Crystal, Symmetry, Case, Theory, Remark, Result
NbI3Br, C2/m, -, rVV10, -, bulk modulus K 20 GPa
In3Ga3N4As2, P3m1, -, PBEsol, -, D(E) averaged from about 0.4 eV below to about 0.4 eV above E_F 0.171 states/eV per atom
W2Fe3Al2, R3m, "Mn substituting for Fe (site 1 of 3), 1 in 12", LDA, doubtful, net magnetic moment of the simulation cell (spin only) 0.319 μB; largest on-site spin moment 0.085 μB
Ga8PAs4Sb3, R3m, "neutral vacant Sb site (site 2 of 3), periodic cell with 48 atoms", PBEsol, doubtful, net magnetic moment of the simulation cell (spin only) 0.365 μB; largest on-site spin moment 0.035 μB